| Crystal | Space group | Functional | Calculated energy gap [eV] | observed |
|---|---|---|---|---|
| hexagonal ordered Ti3In0.5Ga0.5 | #187 | r2SCAN meta-GGA | 0.00 | - |
| tetragonal HgBeTe2 | #122 | HSE06 hybrid DFT | 1.83 | - |
| monoclinic Mg15OsBr6Cl26 | #12 | HSE06 hybrid DFT | 3.76 | - |
| rhombohedral In7Ga6SbP14 | #146 | r²SCANh | 1.45 | - |
| Cs2MgP2S6 | P21/c | DD-r²SCANH with spin-orbit coupling | 5.17 | - |
| hexagonal gallium monoxide (GaO) | #187 | DD-r²SCANH with spin-orbit coupling | 2.86 | - |
| monoclinic LiCa2IBr2ClF | #11 | HSE06 hybrid DFT | 4.49 | - |
| cubic perovskite cesium strontium bromide | - | HSE06 hybrid DFT | 5.44 | - |
| monoclinic HfNbO4 | #12 | r2SCAN meta-GGA | 0.45 | - |
| hexagonal La5InN4 | #194 | r2SCAN meta-GGA | 0.00 | - |
| diamond (carbon) | - | HSE06 hybrid DFT | 5.30 | band gap = 5.45 eV (diamond, undoped) |
| Al2W3N6 | P63/mcm | HSE06 hybrid DFT | 0.89 | - |